We ran hybrid DFT (HSE06) on K2MnCl4Br2 (I4/mmm) (+1.2% biaxial strain in the (001) plane) and found that its out-of-plane strain normal to (001) is -1.190 %.
We ran DFT (r2SCAN) on tetragonal VTl2F4 (#139) (+0.8% isotropic strain within the (001) plane) and found that its out-of-plane strain normal to (001) is -0.752 %.